We ran DFT-LDA on zinc-blende Si0.5Ge0.5 and found that its alloy formation energy referenced to the Fd-3m phases of germanium and silicon is 21.55 meV atom⁻¹.